According to PET-OMat-S (machine-learned potential), orthorhombic ScIrGa (Pnma) has a volume of 17.3 Å³/atom.